## H-transfer step from adsorbed CHCHCCHCCH to the Rh(100) surface, CHCHCCHCCH* → CHCCHCCHC* + H*
RPBE//rev-vdW-DF2 results
activation energy from the adsorbed reactant: 0.72 eV

## elementary step MoOCl3* → MoCl3* + O* on NH-covered Mo(110) with 10.7 preadsorbed NH per nm², supercell area of 1.12 nm²
RPBE//rev-vdW-DF2 results
remark: the layer rearranges into a higher form than its reference, and a lower one may exist; it may split as it lands; further bonds break past the saddle
activation energy from the adsorbed reactant: 1.11 eV